Calculated properties

Compound & Symmetry & Method & Volume [Å³/atom] \\
\hline
tetragonal ZrVAs (zirconium vanadium arsenide) & I4/mmm & DFT (PBEsol) & 16.2 \\
orthorhombic SrHg2Al2 intermetallic & Fmmm & DFT (r2SCAN) & 23.4 \\